Compound, Case, Method, Remark, Result
decomposition of N(CH₃)₂* to CH₃NCH₂* + H* over silicon-terminated C54 TiSi₂(111) with additional preadsorbed silicon (8.8 atoms/nm²), surface cell area 1.36 nm², harmonic transition-state theory on RPBE//rev-vdW-DF2, -, "decadic logarithm of the forward rate coefficient in s⁻¹ at 200 °C -3.4; decadic logarithm of the forward rate coefficient in s⁻¹ at 300 °C -0.7; decadic logarithm of the forward rate coefficient in s⁻¹ at 400 °C 1.3; lg(k_rev/s⁻¹) at 300 °C, site-normalised, unit coverages 6.9"
"cleavage of hydrogen from surface-bound CH₄, with CH₃ and H both staying adsorbed, on Al₃Ta(110) terminated by aluminum", -, harmonic transition-state theory on r²SCAN+rVV10//rev-vdW-DF2, the same calculation in rev-vdW-DF2 missed its lab check on barriers, "decadic logarithm of the forward rate coefficient in s⁻¹ at 200 °C -6.1; decadic logarithm of the forward rate coefficient in s⁻¹ at 300 °C -3.2; decadic logarithm of the forward rate coefficient in s⁻¹ at 400 °C -1.1; lg(k_rev/s⁻¹) at 300 °C, site-normalised, unit coverages 2.9; log₁₀ of the surface reaction probability per collision from the gas phase at 300 °C -14.6"
"*CH₂CH → *C₂H₂ + *H on t-MoSi₂(112) (tetragonal phase, Si-terminated)", -, harmonic transition-state theory on r²SCAN+rVV10//rev-vdW-DF2, the same calculation in rev-vdW-DF2 missed its lab check on barriers; the surface itself rearranges, "decadic logarithm of the forward rate coefficient in s⁻¹ at 200 °C -2.0; decadic logarithm of the forward rate coefficient in s⁻¹ at 300 °C 0.4; decadic logarithm of the forward rate coefficient in s⁻¹ at 400 °C 2.1; lg(k_rev/s⁻¹) at 300 °C, site-normalised, unit coverages -1.0"
*Al(C₂H₅)₃ + *RuF₅ → *Al(C₂H₅)₃F + *RuF₄ on Al-terminated RuAl(100), -, harmonic transition-state theory on r²SCAN+rVV10//rev-vdW-DF2, "the same calculation in rev-vdW-DF2 missed its lab check on barriers; a lower minimum lies just before the saddle; only an estimate, as no saddle converged; further bonds break past the saddle", "200 °C forward rate constant per site at unit coverages, log10(k/s⁻¹) 10.3; 300 °C forward rate constant per site at unit coverages, log10(k/s⁻¹) 10.8; 400 °C forward rate constant per site at unit coverages, log10(k/s⁻¹) 11.2"
reaction NH3* → NH2* + H* on Ru(0001) precovered with 1.3 dmbd per nm², "1.59 nm² cell, dmbd: 2,3-dimethylbutadiene", harmonic transition-state theory on r²SCAN+rVV10//rev-vdW-DF2, the same calculation in rev-vdW-DF2 missed its lab check on clean surfaces' barriers, "decadic logarithm of the forward rate coefficient in s⁻¹ at 200 °C 2.1; decadic logarithm of the forward rate coefficient in s⁻¹ at 300 °C 4.0; decadic logarithm of the forward rate coefficient in s⁻¹ at 400 °C 5.3; lg(k_rev/s⁻¹) at 300 °C, site-normalised, unit coverages 1.5"
elementary step Ti(NH)Br₃* + H* → Ti(NH)Br₂* + HBr* on N/Ti-terminated TiN(100), -, harmonic transition-state theory on RPBE//rev-vdW-DF2, freeing the products takes more than this barrier; a reactant or product has no intact minimum, "200 °C forward rate constant per site at unit coverages, log10(k/s⁻¹) -5.4; 300 °C forward rate constant per site at unit coverages, log10(k/s⁻¹) -2.1; 400 °C forward rate constant per site at unit coverages, log10(k/s⁻¹) 0.3"
the reaction AlH(CH3)Cl* → Al(CH3)Cl* + H* on Al/Rh-terminated RhAl(110), -, harmonic transition-state theory on RPBE//rev-vdW-DF2, -, "decadic logarithm of the forward rate coefficient in s⁻¹ at 200 °C 13.0; decadic logarithm of the forward rate coefficient in s⁻¹ at 300 °C 13.0; decadic logarithm of the forward rate coefficient in s⁻¹ at 400 °C 13.0; lg(k_rev/s⁻¹) at 300 °C, site-normalised, unit coverages 12.9; log₁₀ of the surface reaction probability per collision from the gas phase at 300 °C 0.0"
CH₂C(O)CHC(O)CHO(a) → CH₂C(O)CHC(O)CO(a) + H(a) on the Cu(111) facet, -, harmonic transition-state theory on r²SCAN+rVV10//rev-vdW-DF2, the same calculation in rev-vdW-DF2 missed its lab check on barriers, "decadic logarithm of the forward rate coefficient in s⁻¹ at 200 °C 3.3; decadic logarithm of the forward rate coefficient in s⁻¹ at 300 °C 5.0; decadic logarithm of the forward rate coefficient in s⁻¹ at 400 °C 6.3; lg(k_rev/s⁻¹) at 300 °C, site-normalised, unit coverages 9.6"
the reaction Ir(Me-amd)(CO)2* + O* → Ir(CO)2* + CH3NC(CH3)(O)NCH3* on Ir(111), "Me-amd: N,N'-dimethylacetamidinate", harmonic transition-state theory on optB88-vdW//rev-vdW-DF2, "the same calculation in rev-vdW-DF2 missed its lab check on barriers; only an estimate, as no saddle converged; further bonds break past the saddle", "200 °C forward rate constant per site at unit coverages, log10(k/s⁻¹) -3.4; 300 °C forward rate constant per site at unit coverages, log10(k/s⁻¹) -0.9; 400 °C forward rate constant per site at unit coverages, log10(k/s⁻¹) 0.9; lg(k_rev/s⁻¹) at 300 °C, site-normalised, unit coverages 7.1"
the reaction Al(N(CH3)2)2(EtCp)* → Al(N(CH3)2)2* + (EtCp)* on Al/Ni-terminated NiAl(110), -, harmonic transition-state theory on r²SCAN+rVV10//rev-vdW-DF2, the same calculation in rev-vdW-DF2 missed its lab check on barriers; an earlier saddle may be higher, "decadic logarithm of the forward rate coefficient in s⁻¹ at 200 °C 8.5; decadic logarithm of the forward rate coefficient in s⁻¹ at 300 °C 9.5; decadic logarithm of the forward rate coefficient in s⁻¹ at 400 °C 10.2; lg(k_rev/s⁻¹) at 300 °C, site-normalised, unit coverages 6.3; log₁₀ of the surface reaction probability per collision from the gas phase at 300 °C 0.0"
CH₃CH(CH₃)NCHCHNC(CH₂)CH₃(ads) → CH₃CH(CH₃)NCHCHNC(CH)CH₃(ads) + H(ads) on CoAl(110) with mixed Al/Co termination, -, harmonic transition-state theory on rev-vdW-DF2, this method missed its lab check on barriers; the program warned about an electronic state, "decadic logarithm of the forward rate coefficient in s⁻¹ at 200 °C 11.5; decadic logarithm of the forward rate coefficient in s⁻¹ at 300 °C 11.9; decadic logarithm of the forward rate coefficient in s⁻¹ at 400 °C 12.1; lg(k_rev/s⁻¹) at 300 °C, site-normalised, unit coverages 8.1; log₁₀ of the surface reaction probability per collision from the gas phase at 300 °C 0.0"
surface reaction N₂H₄* + Br* ⟶ NH₂NH* + HBr* on the Mo(111) slab, -, harmonic transition-state theory on rev-vdW-DF2, this method missed its lab check on barriers, "200 °C forward rate constant per site at unit coverages, log10(k/s⁻¹) -1.7; 300 °C forward rate constant per site at unit coverages, log10(k/s⁻¹) 0.9; 400 °C forward rate constant per site at unit coverages, log10(k/s⁻¹) 2.8; lg(k_rev/s⁻¹) at 300 °C, site-normalised, unit coverages 11.2"
elementary step HCOOH* → HCOO* + H* on CO-covered Rh(111) with 6.0 preadsorbed CO per nm², surface cell area 1.01 nm², harmonic transition-state theory on r²SCAN+rVV10//rev-vdW-DF2, the same calculation in rev-vdW-DF2 missed its lab check on clean surfaces' barriers; the slab's lower magnetic state isn't used, "decadic logarithm of the forward rate coefficient in s⁻¹ at 200 °C 8.0; decadic logarithm of the forward rate coefficient in s⁻¹ at 300 °C 8.7; decadic logarithm of the forward rate coefficient in s⁻¹ at 400 °C 9.2; lg(k_rev/s⁻¹) at 300 °C, site-normalised, unit coverages 4.2"
reaction TiCpCl2* → TiCl2* + (Cp)* on Al-terminated γ-TiAl(110), -, harmonic transition-state theory on rev-vdW-DF2, this method missed its lab check on barriers, "decadic logarithm of the forward rate coefficient in s⁻¹ at 200 °C -0.5; decadic logarithm of the forward rate coefficient in s⁻¹ at 300 °C 1.9; decadic logarithm of the forward rate coefficient in s⁻¹ at 400 °C 3.7; lg(k_rev/s⁻¹) at 300 °C, site-normalised, unit coverages 7.7"
the reaction CH3O* → CH3* + O* on Al/Ir-terminated IrAl(110), -, harmonic transition-state theory on RPBE//rev-vdW-DF2, -, "decadic logarithm of the forward rate coefficient in s⁻¹ at 200 °C -2.5; decadic logarithm of the forward rate coefficient in s⁻¹ at 300 °C 0.3; decadic logarithm of the forward rate coefficient in s⁻¹ at 400 °C 2.3; lg(k_rev/s⁻¹) at 300 °C, site-normalised, unit coverages -3.3"
the reaction cyclo[C(CH)CCHCHCH]* → cyclo[CCCHCHCH]* + CH* on Al/Sc-terminated Al3Sc(111), -, harmonic transition-state theory on rev-vdW-DF2, this method missed its lab check on barriers, "decadic logarithm of the forward rate coefficient in s⁻¹ at 200 °C 1.0; decadic logarithm of the forward rate coefficient in s⁻¹ at 300 °C 3.0; decadic logarithm of the forward rate coefficient in s⁻¹ at 400 °C 4.5; lg(k_rev/s⁻¹) at 300 °C, site-normalised, unit coverages 4.0"